At the HSE06 with spin–orbit coupling level, In$_2$GeTe$_4$ (space group I-42m) shows a number density of carriers of each sign without doping at 300 K of 5.7e+16 per cm³, a number density of carriers of each sign without doping at 600 K of 3.1e+18 per cm³ and a number density of carriers of each sign without doping at 900 K of 1.6e+19 per cm³.
According to HSE06 with spin–orbit coupling, HfZr$_2$Pd$_4$Sb$_4$ (space group I-42m) has a number density of carriers of each sign without doping at 600 K of 2.5e+16 per cm³ and a number density of carriers of each sign without doping at 900 K of 8.4e+17 per cm³.
According to r2SCAN with spin–orbit coupling, Cu$_2$SiSe$_3$ (space group Cc) (remark: The undoped crystal's own electrons and holes change the coefficient by 10 μV/K or more up to 10¹⁸ per cm³ at 600 K and up to 10¹⁹ at 900 K, and the second set's often at heavier doping and lower temperature too. Those values, of which some even have their sign reversed, hang on the gap, and on giving electrons and holes the same relaxation time. r2SCAN usually makes a gap too narrow. HSE06 gives these bands a gap of 1.37 eV) has a number density of carriers of each sign without doping at 600 K of 4e+16 per cm³ and a number density of carriers of each sign without doping at 900 K of 8.9e+17 per cm³.
According to r2SCAN with spin–orbit coupling, silicon monotelluride (SiTe) (space group Cm) (remark: The undoped crystal's own electrons and holes change the coefficient by 10 μV/K or more up to 10¹⁸ per cm³ at 600 K and up to 10¹⁹ at 900 K, and the second set's often at heavier doping and lower temperature too. Those values, of which some even have their sign reversed, hang on the gap, and on giving electrons and holes the same relaxation time. r2SCAN usually makes a gap too narrow. HSE06 gives these bands a gap of 0.92 eV) has a number density of carriers of each sign without doping at 300 K of 2e+14 per cm³, a number density of carriers of each sign without doping at 600 K of 2.7e+17 per cm³ and a number density of carriers of each sign without doping at 900 K of 4.2e+18 per cm³.
At the r2SCAN with spin–orbit coupling level, epsilon-silver vanadium oxide (remark: The undoped crystal's own electrons and holes change the coefficient by 10 μV/K or more up to 10¹⁸ per cm³ at 600 K and up to 10²⁰ at 900 K, and the second set's often at heavier doping and lower temperature too. Those values, of which some even have their sign reversed, hang on the gap, and on giving electrons and holes the same relaxation time. r2SCAN usually makes a gap too narrow. HSE06 gives these bands a gap of 1.87 eV) shows a number density of carriers of each sign without doping at 600 K of 3.6e+17 per cm³ and a number density of carriers of each sign without doping at 900 K of 8.1e+18 per cm³.
According to r2SCAN with spin–orbit coupling, copper indium sulfide (CuInS$_2$) (space group R3m) (remark: The undoped crystal's own electrons and holes change the coefficient by 10 μV/K or more up to 10²⁰ per cm³ at 300 K, up to 10²⁰ at 600 K and up to 10²¹ at 900 K, and the second set's often at heavier doping and lower temperature too. Those values, of which some even have their sign reversed, hang on the overlap, and on giving electrons and holes the same relaxation time. r2SCAN can close a real gap. HSE06 gives these bands a gap of 0.02 eV) has a number density of carriers of each sign without doping at 300 K of 7.4e+19 per cm³, a number density of carriers of each sign without doping at 600 K of 1.4e+20 per cm³ and a number density of carriers of each sign without doping at 900 K of 2.1e+20 per cm³.
At the HSE06 with spin–orbit coupling level, Cu$_2$Ga$_2$TeS$_3$ (space group C2) shows a number density of carriers of each sign without doping at 900 K of 6.9e+14 per cm³.
At the HSE06 with spin–orbit coupling level, B20 rhodium germanide shows a number density of carriers of each sign without doping at 300 K of 3.4e+20 per cm³, a number density of carriers of each sign without doping at 600 K of 4.1e+20 per cm³ and a number density of carriers of each sign without doping at 900 K of 5.4e+20 per cm³.
At the r2SCAN with spin–orbit coupling level, Li$_5$Pt$_2$H$_9$ (space group I4/mcm) (remark: The undoped crystal's own electrons and holes change the coefficient by 10 μV/K or more up to 10¹⁹ per cm³ at 300 K, up to 10²⁰ at 600 K and up to 10²⁰ at 900 K, and the second set's often at heavier doping and lower temperature too. Those values, of which some even have their sign reversed, hang on the gap, and on giving electrons and holes the same relaxation time. r2SCAN usually makes a gap too narrow. HSE06 gives these bands a gap of 0.78 eV) shows a number density of carriers of each sign without doping at 300 K of 8.1e+17 per cm³, a number density of carriers of each sign without doping at 600 K of 1e+19 per cm³ and a number density of carriers of each sign without doping at 900 K of 3.1e+19 per cm³.
According to r2SCAN with spin–orbit coupling, chalcopyrite ZnSnAs2 (space group I-42d) (remark: The undoped crystal's own electrons and holes change the coefficient by 10 μV/K or more up to 10¹⁸ per cm³ at 600 K and up to 10¹⁹ at 900 K, and the second set's often at heavier doping and lower temperature too. Those values, of which some even have their sign reversed, hang on the gap, and on giving electrons and holes the same relaxation time. r2SCAN usually makes a gap too narrow. HSE06 gives these bands a gap of 0.71 eV) has a number density of carriers of each sign without doping at 300 K of 4e+15 per cm³, a number density of carriers of each sign without doping at 600 K of 2.3e+17 per cm³ and a number density of carriers of each sign without doping at 900 K of 1.3e+18 per cm³.
At the HSE06 with spin–orbit coupling level, Sr$_3$In$_5$ (space group Cmcm) shows a number density of carriers of each sign without doping at 300 K of 2.2e+21 per cm³, a number density of carriers of each sign without doping at 600 K of 2.2e+21 per cm³ and a number density of carriers of each sign without doping at 900 K of 2.2e+21 per cm³.
According to r2SCAN with spin–orbit coupling, HfGeSe (space group P4/nmm) (remark: The undoped crystal's own electrons and holes change the coefficient by 10 μV/K or more up to 10²⁰ per cm³ at 300 K, up to 10²¹ at 600 K and up to 10²¹ at 900 K, and the second set's often at heavier doping and lower temperature too. Those values hang on the overlap, and on giving electrons and holes the same relaxation time. r2SCAN can close a real gap. HSE06 gives these bands no gap) has a number density of carriers of each sign without doping at 300 K of 1.6e+20 per cm³, a number density of carriers of each sign without doping at 600 K of 2.7e+20 per cm³ and a number density of carriers of each sign without doping at 900 K of 4.1e+20 per cm³.
According to r2SCAN with spin–orbit coupling, Ga$_4$Sb$_3$As (space group I-42m) (remark: The undoped crystal's own electrons and holes change the coefficient by 10 μV/K or more up to 10¹⁸ per cm³ at 600 K and up to 10¹⁹ at 900 K, and the second set's often at heavier doping and lower temperature too. Those values, of which some even have their sign reversed, hang on the gap, and on giving electrons and holes the same relaxation time. r2SCAN usually makes a gap too narrow. HSE06 gives these bands a gap of 0.73 eV) has a number density of carriers of each sign without doping at 300 K of 2.3e+15 per cm³, a number density of carriers of each sign without doping at 600 K of 3.2e+17 per cm³ and a number density of carriers of each sign without doping at 900 K of 2.4e+18 per cm³.
According to r2SCAN with spin–orbit coupling, BiCdS$_2$Br (space group C2/m) has a number density of carriers of each sign without doping at 900 K of 6e+15 per cm³.
According to r2SCAN with spin–orbit coupling, HfRh$_3$B (space group Pm-3m) (remark: The undoped crystal's own electrons and holes change the coefficient by 10 μV/K or more up to 10²⁰ per cm³ at 300 K, up to 10²¹ at 600 K and up to 10²¹ at 900 K, and the second set's often at heavier doping and lower temperature too. Those values, of which some even have their sign reversed, hang on the gap, and on giving electrons and holes the same relaxation time. r2SCAN usually makes a gap too narrow. HSE06 gives these bands a gap of 0.11 eV) has a number density of carriers of each sign without doping at 300 K of 1.6e+19 per cm³, a number density of carriers of each sign without doping at 600 K of 5.8e+19 per cm³ and a number density of carriers of each sign without doping at 900 K of 1.3e+20 per cm³.
At the r2SCAN with spin–orbit coupling level, silver metagermanate (Ag$_2$GeO$_3$) (space group Cmc2$_1$) (remark: The undoped crystal's own electrons and holes change the coefficient by 10 μV/K or more up to 10¹⁸ per cm³ at 300 K, up to 10²⁰ at 600 K and up to 10²⁰ at 900 K, and the second set's often at heavier doping and lower temperature too. Those values, of which some even have their sign reversed, hang on the gap, and on giving electrons and holes the same relaxation time. r2SCAN usually makes a gap too narrow. HSE06 gives these bands a gap of 1.18 eV) shows a number density of carriers of each sign without doping at 300 K of 2.8e+17 per cm³, a number density of carriers of each sign without doping at 600 K of 8.1e+18 per cm³ and a number density of carriers of each sign without doping at 900 K of 3.3e+19 per cm³.
According to r2SCAN with spin–orbit coupling, CuZn$_2$AlSe$_4$ (space group I-42m) has a number density of carriers of each sign without doping at 900 K of 5.2e+15 per cm³.
At the HSE06 with spin–orbit coupling level, Nb$_2$Co$_2$GaBi (space group I-42d) shows a number density of carriers of each sign without doping at 600 K of 8.1e+14 per cm³ and a number density of carriers of each sign without doping at 900 K of 1.4e+17 per cm³.
According to r2SCAN with spin–orbit coupling, Ta3Ru5B2 (space group P4/mbm) (remark: The undoped crystal's own electrons and holes change the coefficient by 10 μV/K or more up to 10²¹ per cm³ at 300 K, up to 10²¹ at 600 K and up to 10²¹ at 900 K, and the second set's often at heavier doping and lower temperature too. Those values, of which some even have their sign reversed, hang on the overlap, and on giving electrons and holes the same relaxation time. r2SCAN can close a real gap. HSE06 gives these bands no gap) has a number density of carriers of each sign without doping at 300 K of 5.2e+21 per cm³, a number density of carriers of each sign without doping at 600 K of 5.2e+21 per cm³ and a number density of carriers of each sign without doping at 900 K of 5.3e+21 per cm³.
According to r2SCAN with spin–orbit coupling, Ti2ReB2 (space group P4/mbm) (remark: The undoped crystal's own electrons and holes change the coefficient by 10 μV/K or more up to 10²¹ per cm³ at 300 K, up to 10²¹ at 600 K and up to 10²¹ at 900 K, and the second set's often at heavier doping and lower temperature too. Those values hang on the overlap, and on giving electrons and holes the same relaxation time. r2SCAN can close a real gap. HSE06 gives these bands no gap) has a number density of carriers of each sign without doping at 300 K of 8.1e+21 per cm³, a number density of carriers of each sign without doping at 600 K of 8.1e+21 per cm³ and a number density of carriers of each sign without doping at 900 K of 8.1e+21 per cm³.
At the r2SCAN with spin–orbit coupling level, Rb$_2$Ba$_3$Cu$_2$Sb$_2$S$_{10}$ (space group C2/m) (remark: The undoped crystal's own electrons and holes change the coefficient by 10 μV/K or more up to 10¹⁸ per cm³ at 900 K, and the second set's often at heavier doping and lower temperature too. Those values hang on the gap, and on giving electrons and holes the same relaxation time. r2SCAN usually makes a gap too narrow. HSE06 gives these bands a gap of 2.30 eV) shows a number density of carriers of each sign without doping at 900 K of 5.7e+16 per cm³.
According to HSE06 with spin–orbit coupling, CuVO$_4$ (space group Imma) has a number density of carriers of each sign without doping at 900 K of 6.6e+15 per cm³.
At the HSE06 with spin–orbit coupling level, CsCl-type thallium iodide shows a number density of carriers of each sign without doping at 900 K of 2.7e+16 per cm³.
At the r2SCAN with spin–orbit coupling level, K$_2$AgVS$_4$ (space group Fddd) shows a number density of carriers of each sign without doping at 900 K of 6.3e+16 per cm³.